DFT results

crystal & space group & case & method & remark & result \\
\hline
BMg$_{2}$Pd$_{5}$Pt & I4mm & - & LDA & - & electronic density of states near the Fermi level (within about 0.4 eV) 0.504 states/eV per atom \\
Cl$_{6}$CsMnV & P312 & neutral cesium interstitial, 27-atom simulation cell & GGA-PBEsol & - & electronic density of states near the Fermi level (within about 0.4 eV) 0.426 states/eV per atom; near-E$_{F}$ spin polarization 100 %; total spin magnetic moment of the cell 22 μB; largest single-site spin moment (m$_{max}$) 4.442 μB \\
MgNiSi & I4/mmm & neutral vacant nickel site, 30-atom simulation cell & BEEF-vdW & - & electronic density of states near the Fermi level (within about 0.4 eV) 0.443 states/eV per atom \\
N$_{4}$W$_{3}$Zr$_{3}$ & C2 & neutral vacant tungsten site (site 1 of 2), 30-atom simulation cell & r²SCAN & - & electronic density of states near the Fermi level (within about 0.4 eV) 0.352 states/eV per atom \\
Al$_{4}$HfTa & F-43m & neutral vacant hafnium site, 48-atom simulation cell & HSE06 & - & electronic density of states near the Fermi level (within about 0.4 eV) 0.307 states/eV per atom \\
Bi$_{8}$Pd$_{3}$Pt & R-3 & - & r2SCAN+SOC & - & electronic density of states near the Fermi level (within about 0.4 eV) 0.433 states/eV per atom \\
MoN$_{6}$Nb$_{2}$Zr$_{3}$ & P3m1 & titanium replacing niobium (site 2 of 2), 1-in-8 replacement & HSE06 & - & electronic density of states near the Fermi level (within about 0.4 eV) 0.317 states/eV per atom \\
Au$_{3}$BiGa$_{4}$Sr$_{2}$ & P-4m2 & - & optB88-vdW & - & electronic density of states near the Fermi level (within about 0.4 eV) 0.386 states/eV per atom \\
Ni$_{3}$Pt$_{4}$Si$_{8}$Ti & Pm & ruthenium replacing platinum (site 2 of 4), 1-in-8 replacement & GGA-PBEsol & - & electronic density of states near the Fermi level (within about 0.4 eV) 0.408 states/eV per atom \\
Ag$_{5}$O$_{6}$Pb$_{2}$ & P-31m & aluminum replacing lead, 1-in-4 replacement & r²SCAN & - & electronic density of states near the Fermi level (within about 0.4 eV) 0.068 states/eV per atom \\
CCo$_{2}$Cr$_{2}$ & C2/m & - & GGA-PBEsol & - & electronic density of states near the Fermi level (within about 0.4 eV) 1.209 states/eV per atom; near-E$_{F}$ spin polarization -15.54 %; largest single-site spin moment (m$_{max}$) 1.341 μB \\
delta-Al$_{3}$Pd$_{2}$ & - & - & r2SCAN+rVV10+SOC & - & electronic density of states near the Fermi level (within about 0.4 eV) 0.219 states/eV per atom \\
TaW7 & P-4m2 & neutral H interstitial, 32-atom cell & r²SCAN & - & electronic density of states near the Fermi level (within about 0.4 eV) 0.430 states/eV per atom \\
Ga$_{4}$Mg$_{2}$Zn$_{3}$ & Fmmm & - & r2SCAN+SOC & - & electronic density of states near the Fermi level (within about 0.4 eV) 0.319 states/eV per atom \\
CuMgPd$_{2}$ & C2/m & - & LDA & - & electronic density of states near the Fermi level (within about 0.4 eV) 0.230 states/eV per atom \\
RuCoNi6Si8 & Pm & Ge substituting for Si (site 7 of 8), 1 in 16 & rev-vdW-DF2 & - & electronic density of states near the Fermi level (within about 0.4 eV) 0.302 states/eV per atom \\
Rh$_{6}$VZr & P4/mmm & neutral antisite rhodium on the vanadium sublattice, 32-atom simulation cell & GGA-PBEsol & - & electronic density of states near the Fermi level (within about 0.4 eV) 0.874 states/eV per atom \\
BCaCo$_{2}$P & I4mm & - & r²SCAN & - & electronic density of states near the Fermi level (within about 0.4 eV) 0.388 states/eV per atom \\
CHfN$_{3}$Ti$_{3}$ & Amm2 & neutral carbon interstitial, 32-atom simulation cell & r²SCAN & - & electronic density of states near the Fermi level (within about 0.4 eV) 0.334 states/eV per atom \\
La$_{6}$NbO$_{12}$ & R-3 & - & r²SCAN & - & electronic density of states near the Fermi level (within about 0.4 eV) 0.864 states/eV per atom \\
B$_{2}$Hf$_{3}$Ir$_{5}$ & P4/mbm & palladium replacing iridium (12-fold site), 10% Pd doping & LAK & - & electronic density of states near the Fermi level (within about 0.4 eV) 0.316 states/eV per atom \\
copper germanium sulphide & Imm2 & molybdenum replacing copper, 1-in-10 replacement & GGA-PBEsol & - & electronic density of states near the Fermi level (within about 0.4 eV) 0.215 states/eV per atom \\
IrMnPt$_{2}$ & P4/mmm & - & LDA & - & electronic density of states near the Fermi level (within about 0.4 eV) 0.914 states/eV per atom; largest single-site spin moment (m$_{max}$) 3.360 μB \\
Pd$_{3}$SiSr & P4/nmm & neutral vacant palladium site (9-fold site), 40-atom simulation cell & HSE06 & - & electronic density of states near the Fermi level (within about 0.4 eV) 0.317 states/eV per atom \\
MoN$_{6}$Ti$_{5}$ & I4/mmm & - & GGA-PBEsol & - & electronic density of states near the Fermi level (within about 0.4 eV) 0.760 states/eV per atom; energy relative to the composition-weighted average of MoN and TiN in their Pm-3m forms -12.17 meV atom⁻¹ \\
Ir5ZnAl4 & P4/mmm & Ge substituting for Al (8-fold site), 1 in 16 & GGA-PBEsol & - & electronic density of states near the Fermi level (within about 0.4 eV) 0.228 states/eV per atom \\
MgY2Ag & Fm-3m & Cu substituting for Ag, 1 in 8 & HISS & - & electronic density of states near the Fermi level (within about 0.4 eV) 0.652 states/eV per atom \\
Ca$_{2}$Pd & P31m & zinc replacing palladium (site 2 of 2), 1-in-9 replacement & r²SCAN & - & electronic density of states near the Fermi level (within about 0.4 eV) 0.505 states/eV per atom \\
CdF$_{6}$Fr$_{2}$K & I4/m & oxygen replacing fluorine (site 1 of 2), 1-in-18 replacement & r2SCAN+D3(BJ)-ATM & doubtful: the average over energy may be far from the value at the Fermi level itself, and can even change the other way & electronic density of states near the Fermi level (within about 0.4 eV) 0.610 states/eV per atom \\
Hf2Ti2BiSb & I4mm & - & r2SCAN+D3(BJ)-ATM+SOC & - & electronic density of states near the Fermi level (within about 0.4 eV) 0.637 states/eV per atom \\
Al$_{5}$W & P6$_{3}$22 & ruthenium replacing tungsten, 1-in-6 replacement & OFR2 & - & electronic density of states near the Fermi level (within about 0.4 eV) 0.227 states/eV per atom \\
PtTe & R-3m & tungsten replacing platinum, 1-in-14 replacement & r²SCAN & - & electronic density of states near the Fermi level (within about 0.4 eV) 0.432 states/eV per atom \\